DFT results

When CeRe2Si (space group Cmcm) is calculated with PBE, the mass per unit volume is 12.69 g cm⁻³, the energy relative to the most stable decomposition products is 248 meV per atom, the cohesive energy per atom is 6.30 eV per atom and the DOS at the Fermi level is 0.92 per eV per atom.

We ran r2SCAN on monoclinic PuHf2O6 (space group P21/c) and found that its mass per unit volume is 10.57 g cm⁻³, its energy relative to the most stable decomposition products is 63 meV per atom and its cohesive energy per atom is 7.33 eV per atom.

When RbInMo2O8 (space group P-3) is calculated with r2SCAN, the mass per unit volume is 3.87 g cm⁻³, the energy relative to the most stable decomposition products is 7 meV per atom and the cohesive energy per atom is 5.23 eV per atom.

When orthorhombic TaMnGe (space group Pnma) is calculated with r2SCAN, the mass per unit volume is 11.62 g cm⁻³, the energy relative to the most stable decomposition products is -36 meV per atom, the cohesive energy per atom is 5.36 eV per atom and the DOS at the Fermi level is 0.33 per eV per atom.

We ran r2SCAN on tetragonal Sr2Sb (space group I4/mmm) and found that its mass per unit volume is 4.35 g cm⁻³, its cohesive energy per atom is 3.10 eV per atom and its DOS at the Fermi level is 0.28 per eV per atom.

We ran r2SCAN on monoclinic InAlO3 (space group C2/m) and found that its mass per unit volume is 5.35 g cm⁻³, its energy relative to the most stable decomposition products is 36 meV per atom and its cohesive energy per atom is 5.45 eV per atom.

We ran r2SCAN+U+rVV10 on CsCrCl2F (space group Cc) and found that its mass per unit volume is 3.77 g cm⁻³ and its energy relative to the most stable decomposition products is 28 meV per atom.

We ran r2SCAN+rVV10 on monoclinic PbTaO4 (space group Cc) and found that its mass per unit volume is 9.40 g cm⁻³, its energy relative to the most stable decomposition products is 28 meV per atom and its cohesive energy per atom is 6.14 eV per atom.